Simulation summary

formula & symmetry & theory & highest electromechanical coupling k² in the thickness-shear mode [%] & thin-film piezo coefficient e31f (max.) [C/m²] & max. energy harvesting FoM [GPa] \\
\hline
Mg2CdZnS4 & I-42m & r2SCAN & 3.3 & 0.28 & 1.2 \\
CdGeAsP & I212121 & r2SCAN & 0.1 & 0.12 & 0.1 \\
monoclinic TaCu$_{3}$TeSe$_{2}$S & #8 & r2SCAN & 1.2 & 0.16 & 0.4 \\
RbSbB2O6 & Cc & r2SCAN & 1.3 & 0.36 & 2.0 \\
cubic ordered Cd$_{0.25}$Zn$_{0.75}$S & #215 & r2SCAN & 1.1 & 0.18 & 0.4 \\
MgTa2O6 & P321 & r2SCAN & 0.3 & 0.72 & 2.7 \\
tetragonal zirconium palladium bismuth antimonide Zr$_{3}$Pd$_{4}$Bi$_{2}$Sb$_{2}$ & #121 & r2SCAN & 0.0 & 0.04 & 0.01 \\
cubic erbium palladium antimonide ErPdSb & #216 & r2SCAN & 1.2 & 0.35 & 0.76 \\
monoclinic AlAgP$_{2}$Se$_{6}$ & #5 & r2SCAN+rVV10 and r2SCAN & 0.9 & 0.25 & 0.5 \\
monoclinic manganese titanium vanadium selenide MnTiVSe$_{4}$ & #8 & r2SCAN+U and PBEsol+U & 4.1 & 0.80 & 3.4 \\
YMgCuP2 & P3m1 & r2SCAN & 23.4 & 1.63 & 13.3 \\
hexagonal barium palladium oxide BaPdO$_{3}$ & #185 & r2SCAN & 0.2 & 0.17 & 0.15 \\
hexagonal Li$_{8}$SiO$_{6}$ & #185 & r2SCAN & 0.1 & 0.07 & 0.07 \\
tetragonal zirconium palladium antimonide Zr$_{3}$Pd$_{4}$Sb$_{4}$ & #121 & r2SCAN & 0.1 & 0.09 & 0.04 \\
orthorhombic AsPO$_{5}$ & #19 & r2SCAN & 0.1 & 0.10 & 0.1 \\
triclinic VP$_{2}$S$_{6}$ & #1 & r2SCAN+rVV10 and HSE06 & 1.1 & 0.31 & 0.62 \\